DFT results

| compound | symmetry | functional | r2SCAN electronic dielectric constant | observed |
|---|---|---|---|---|
| enargite-type copper(I) tetrathiophosphate | - | r²SCAN | 8.65 | - |
| zircon-type scandium orthoarsenate | I4<sub>1</sub>/amd, tetragonal | r²SCAN | 3.84 | - |
| trigonal MgGeTeO<sub>6</sub> | P-31c, trigonal | r²SCAN | 3.42 | - |
| tetragonal AgMg<sub>2</sub>AlS<sub>4</sub> | I-42m, tetragonal | r²SCAN | 4.44 | - |
| monoclinic Sc<sub>2</sub>SnO<sub>5</sub> | C2/c, monoclinic | r²SCAN | 3.99 | - |
| chalcopyrite AISe | I-42d, tetragonal | r²SCAN | 8.46 | electronic permittivity = 7.2 (298 K) |
| cubic Ga<sub>7</sub>AlAs<sub>8</sub> | F-43m, cubic | r²SCAN | 11.12 | - |
| tetragonal Rb<sub>2</sub>HgSnSe<sub>4</sub> | I-42m, tetragonal | r²SCAN | 5.60 | - |
| Mg2Ge3O8 | C2/m | r²SCAN | 3.28 | - |
| orthorhombic NaLiSe | Pnma, orthorhombic | r²SCAN | 4.15 | - |
| triclinic HgGe<sub>2</sub>O<sub>5</sub> | P-1, triclinic | r²SCAN | 4.29 | - |
| CdZn4Te5 | P3m1 | r²SCAN | 7.62 | - |
| monoclinic C<sub>3</sub>AsN<sub>3</sub>F<sub>8</sub> | C2/c, monoclinic | r²SCAN | 2.15 | - |
| Cu2ZnSiTe2Se2 | Fmm2 | r²SCAN | 9.91 | - |
| tetragonal CaAu<sub>2</sub>O<sub>4</sub> | I4<sub>1</sub>/a, tetragonal | r²SCAN | 6.12 | - |
| monoclinic YCuW2O8 | P2/c, No. 13 | r²SCAN | 5.49 | - |
| orthorhombic lithium indium disulfide | - | r²SCAN | 4.58 | - |
| Ag4HgSi2S7 | Cc | r²SCAN | 6.44 | - |
| tetragonal MgZn<sub>3</sub>Se<sub>4</sub> | I-42m, tetragonal | r²SCAN | 5.76 | - |
| ScIn3N4 | Cm | r²SCAN | 6.81 | - |
| cubic bismuth tin oxide | - | r²SCAN | 5.39 | - |
| zinc orthosilicate phase IV | - | r²SCAN | 3.19 | - |
| orthorhombic KLi<sub>2</sub>As | Pmmn, orthorhombic | r²SCAN | 5.39 | - |
| Ag2BeSnS4 | I-42m | r²SCAN | 6.69 | - |
| α-anhydrous beryllium sulfate | - | r²SCAN | 2.39 | - |
| trigonal GeSiO<sub>4</sub> | P3<sub>1</sub>21, trigonal | r²SCAN | 2.63 | - |
| orthorhombic ZnAlAsSe | Pmn2<sub>1</sub>, orthorhombic | r²SCAN | 7.28 | - |
| orthorhombic RbAgO<sub>2</sub> | Cmcm, orthorhombic | r²SCAN | 3.79 | - |
| monoclinic Na<sub>5</sub>AgGe<sub>2</sub>S<sub>7</sub> | C2/c, monoclinic | r²SCAN | 4.29 | - |
| Sr2SnSe4 | Ama2 | r²SCAN | 5.53 | - |
| Cu2GeO3 | Cc | r²SCAN | 5.85 | - |
| Bi3(TeO6)(BO3) | P63 | r²SCAN | 4.75 | - |